First-principles data

Hf4CN3 (#65), +2% biaxial strain in the (100) plane | r²SCAN | maximum first-shell bond length around hafnium 2.354 angstrom | εzz (z normal to the (100) plane) -1.161 %